compound; symmetry; theory; volume [Å³/atom]
LiHoCu2Cl6; Pmn21; r2SCAN; 23.5
ScTi2Pt; P42/mmc; r2SCAN; 17.2